Computed values

According to HSE06, Si-site Ti neighboring C-site Cl in 4H-SiC in No. 186 (4H polytype, charge +1, spin 1, on the quasi-cubic site of C and the quasi-cubic site of Si, about Cs symmetry, nucleus: Si with 4 C at 1.89 to 1.90 Å and 1 Si at 2.62 Å, 5.75 Å from the atom with the most spin, mean of 2 alike) (remark: the ground state is unsure; the isotropic part lacks core polarization) has a ²⁹Si isotropic hyperfine coupling constant of -8.58 MHz and an anisotropic HF interaction constant b for ²⁹Si (defined by A∥ = a + 2b) of -0.84 MHz.